Simulation summary

Formula & Symmetry & Functional & Result \\
\hline
Hf2Al & I4/mcm & r²SCAN & ħω_p,a 3.1 eV; ω$_p$ (E ∥ c) 4.7 eV \\
AsCuGeTe & R3m & r²SCAN & unscreened plasma energy ħω_pl 2.6 eV; ⟨v_F²⟩^(1/2) 0.51 ×10⁶ m/s; logarithmic average phonon frequency ω$_{log}$ 11 meV; α²F(ω)/ω-weighted RMS phonon energy 16 meV; λ⟨ω²⟩ 72 meV²; phonon energy at which the cumulative electron-phonon coupling λ(ω) reaches half its total 10 meV \\